compound & symmetry & functional & sensor FOM (clamped thin film) [GV/m] \\
\hline
monoclinic CrMgO$_{7}$P$_{2}$ & C2, #5 & derived from Berry phases under strain for piezoelectricity (r²SCAN+U, with HSE06's ε∞) & 8.1 \\
CsCr(SO$_{4}$)$_{2}$ & C2/m & derived from a symmetry test for piezoelectricity & 0.0 \\
CaPrCrO4 & Cmc21 & derived from Berry phases under strain for piezoelectricity (r²SCAN+U, with HSE06's ε∞) & 1.6 \\